DFT results

Compound & Symmetry & Case & Method & Orientationally averaged effective hole mass (harmonic average) [mₑ] \\
\hline
MgCdZn₂O₄ & P3m1, No. 156 & ε_biax = -1.5% in the (0001) plane, all other strains zero & LDA & 0.382 \\